DFT results

* monoclinic Ba1 K2 Te4 U1 [P2/m]: r2SCAN+rVV10 m$_{h}$* (∥ b) 0.49 mₑ, effective mass of holes in the [101] direction 25 mₑ
* cubic Ba2 Li1 O6 Pu1 [Fm$\bar{3}$m]: r2SCAN+U 2p orbital population per O atom (occupied states) 4.8, band center ε_2p − E$_{VBM}$ of occupied O states -1.91 eV